DFT results

At the HSEsol level, NaH2N in P42/ncm shows a calculated minimum direct band gap of 3.872 eV.